We ran DFT-PBEsol on an isolated Mo adatom on single-layer MoSe2 (remark: the same calculation in r2SCAN+rVV10 missed its lab check on metal adatoms; functionals disagree on its spin) and found that its E_ads (vs. isolated atom, negative = bound) is -1.451 eV.
We ran r2SCAN+rVV10 on a single W adatom on Pt(1 ML, pseudomorphic)/Ru(0001) (remark: this method missed its lab check on metal adatoms; the added element's arrangement is assumed) and found that its E_ads (vs. isolated atom, negative = bound) is -4.390 eV.
We ran RPBE on a single Ru adatom on Co(0001) with 0.25 ML Al substituted into the top layer (remark: the same calculation in r2SCAN+rVV10 missed its lab check on metal adatoms; the added element's arrangement is assumed) and found that its E_ads (vs. isolated atom, negative = bound) is -4.325 eV.
When Cu adatom (single) on Cu(111), top layer Cu_3Cr in composition is calculated with RPBE (remark: the same calculation in r2SCAN+rVV10 missed its lab check on metal adatoms; the added element's arrangement is assumed), the E_ads (vs. isolated atom, negative = bound) is -2.427 eV.
When a single Cr adatom on Ir(111) is calculated with r2SCAN+rVV10 (remark: this method missed its lab check on metal adatoms), the E_ads (vs. isolated atom, negative = bound) is -3.503 eV.
We ran DFT-PBEsol on a single Ru adatom on 3% biaxially tensile-strained W(110) (remark: the same calculation in r2SCAN+rVV10 missed its lab check on metal adatoms) and found that its E_ads (vs. isolated atom, negative = bound) is -7.696 eV.
When a single Cu adatom on Mo(1 ML, pseudomorphic)/Ta(110) is calculated with RPBE (remark: the same calculation in r2SCAN+rVV10 missed its lab check on metal adatoms; the added element's arrangement is assumed), the E_ads (vs. isolated atom, negative = bound) is -2.801 eV.
We ran r2SCAN+rVV10 on an individual Ru adatom on Rh(111) in the presence of 0.25 ML of coadsorbed I (remark: this method missed its lab check on metal adatoms; the adatom is metastable, as it's lower once it enters or rearranges the surface; functionals disagree on its spin; the slab's magnetism may be an artefact; the added element's arrangement is assumed) and found that its E_ads (vs. isolated atom, negative = bound) is -4.595 eV.
When a single Ru adatom on Mo(110) with 0.25 ML In substituted into the top layer is calculated with DFT-PBEsol (remark: the same calculation in r2SCAN+rVV10 missed its lab check on metal adatoms; the added element's arrangement is assumed), the E_ads (vs. isolated atom, negative = bound) is -6.766 eV.
We ran rev-vdW-DF2 on one adsorbed molybdenum atom on a dimerized Si(100)-(2×1) surface whose dimer atoms each carry a single chlorine atom (remark: the same calculation in r2SCAN+rVV10 missed its lab check on metal adatoms; the adatom is metastable, as it's lower once it enters or rearranges the surface; it lies within the top layers, so is no ordinary adatom) and found that its E_ads (vs. isolated atom, negative = bound) is -3.750 eV.
We ran RPBE on a single Pt adatom on Pt(111) with the in-plane lattice compressed by 1.5% in both directions (remark: the same calculation in r2SCAN+rVV10 missed its lab check on metal adatoms) and found that its E_ads (vs. isolated atom, negative = bound) is -3.760 eV.
When a single Hf adatom on graphene is calculated with rev-vdW-DF2 (remark: the same calculation in r2SCAN+rVV10 missed its lab check on metal adatoms; functionals disagree on its spin), the E_ads (vs. isolated atom, negative = bound) is -1.630 eV.
When a single F adatom on Ti(0001) is calculated with r2SCAN+rVV10 (remark: not checked against measurements), the E_ads (vs. isolated atom, negative = bound) is -6.577 eV.